DFT results

| Crystal | Symmetry | Functional | Result | measured |
|---|---|---|---|---|
| PbGe2Te3 | No. 71 | r²SCAN | calculated density 6.917 g cm⁻³; mean NN distance 3.003 Å; lattice parameter along the a axis 4.337 Å; b-axis length 6.189 Å; length of lattice vector c 13.15 Å; mean Pb-site bond distance (CN = 6) 3.183 Å | - |
| ScMn2AlAs | I4mm | PBEsol | calculated density 5.587 g cm⁻³; mean NN distance 2.492 Å; lattice parameter along the a axis 3.762 Å; length of lattice vector c 10.78 Å; mean Sc-site bond distance (CN = 16) 3.107 Å | - |
| Mo2WS9 | No. 164 | PBEsol | calculated density 3.695 g cm⁻³; mean NN distance 2.309 Å; lattice parameter along the a axis 6.543 Å; length of lattice vector c 8.052 Å; mean S-site bond distance (CN = 2) 2.317 Å | - |
| HgMg5Te6 | Cm | r²SCAN | calculated density 4.428 g cm⁻³; mean NN distance 2.799 Å; lattice parameter along the a axis 7.935 Å; b-axis length 13.74 Å; length of lattice vector c 7.936 Å; β (conventional cell) 109.5 ° | - |
| MoGeNi | No. 107 | PBEsol | calculated density 9.541 g cm⁻³; mean NN distance 2.492 Å; lattice parameter along the a axis 2.875 Å; length of lattice vector c 9.570 Å | - |
| GeBi4Te7 | No. 164 | rev-vdW-DF2 | calculated density 7.490 g cm⁻³; mean NN distance 3.081 Å; lattice parameter along the a axis 4.389 Å; length of lattice vector c 23.95 Å; mean Bi-site bond distance (CN = 6) 3.174 Å | density 7.61 g/cm³ (hexagonal), a = 4.352, c = 23.925 Å (hexagonal) |
| Cs2SiCl3I3 | No. 160 | PBEsol | calculated density 3.926 g cm⁻³; mean NN distance 2.716 Å; lattice parameter along the a axis 7.836 Å; length of lattice vector c 18.64 Å; mean Si-site bond distance (CN = 3) 2.198 Å | - |
| TaWSe4 | No. 65 | PBEsol | calculated density 8.671 g cm⁻³; mean NN distance 2.503 Å; lattice parameter along the a axis 8.777 Å; b-axis length 8.839 Å; length of lattice vector c 3.360 Å; mean Ta-site bond distance (CN = 6) 2.542 Å | W0.50Ta0.50Se2 (alloy, CdCl2 type, R-3m): density 8.999 g/cm³ (powder, X-ray density) |